Computed values

Task: estimate the SCAN result for rhombohedral BiRuTi2O6 in R3, no. 146 (remark: doubtful: it includes the strain energy of another functional's geometry).
Answer: ΔH_f -2.14 eV/atom

Q: What does DFT-PBEsol give for orthorhombic VNbO4 in Cmmm, no. 65 (+2% biaxial strain in the (010) plane)?
A: The average volume per atom is 11.1 Å^3/atom.

Q: What does HSEsol give for a free-standing 2D crystal of ScTeCl?
A: The computed bandgap energy is 1.60 eV.

Task: estimate the DFT (LDA) result for orthorhombic PtNiGeSi in Pmn2_1, no. 31 (+2.4% biaxial strain in the (100) plane) (remark: doubtful: the k-mesh, or the interpolation on it, may be too coarse).
Answer: N(E) within ~0.2 eV of E_F 0.300 states/eV per atom